| formula | space group | theory | atomic volume [Å³ per atom] |
|---|---|---|---|
| Co2 Fe1 Ni1 | P4/mmm, #123 | SevenNet-0 (machine-learned potential) | 10.2 |
| S3 Se5 W4 | P3m1, #156 | PBE+D3(BJ) | 18.8 |